First-principles data

| formula | system | method | remark | result |
|---|---|---|---|---|
| hydroxylated α-cristobalite SiO2(101) (4.9 OH/nm², single silanols) | etch step (*O)3SiF + H2S(g) → (*O)2SiF(SH) + *OH (H2S breaking the Si-O back bond), 1.63 nm² cell | transition-state theory on RPBE//r2SCAN+rVV10 | r2SCAN+rVV10 missed its lab check on barriers | decadic logarithm of the barrier-crossing frequency per vacant site in s⁻¹ from the gas at 1 Torr and 25 °C -28.8; decadic logarithm of the barrier-crossing frequency per vacant site in s⁻¹ from the gas at 1 Torr and 250 °C -15.7; decadic logarithm of the barrier-crossing frequency per vacant site in s⁻¹ from the gas at 1 Torr and 600 °C -8.5; log10 k (k in s⁻¹, reaction from the adsorbed state, 25 °C) -21.0 |
| biaxially strained (−1.5%) clean Si(001)-(2×1) | reaction Ge2H6(g) → GeH3* + GeH3* (dissociative adsorption; the two halves go to facing atoms of two dimer rows) at whichever two nearby dimer atoms give the lowest path (bare Si and bare Si), 2.29 nm² cell | transition-state theory on RPBE//r2SCAN+rVV10 | r2SCAN+rVV10 missed its lab check on barriers; a state with two lone dangling bonds may have a lower, spin-polarized form | log10 of the number of barrier crossings per second per free site from the gas at 1 Torr, 400 °C -5.2; log10 of the number of barrier crossings per second per free site from the gas at 1 Torr, 600 °C -3.5; log10 of the number of barrier crossings per second per free site from the gas at 1 Torr, 800 °C -2.4; log10 of the number of barrier crossings per second per free site from the gas at 1 Torr, 1000 °C -1.7 |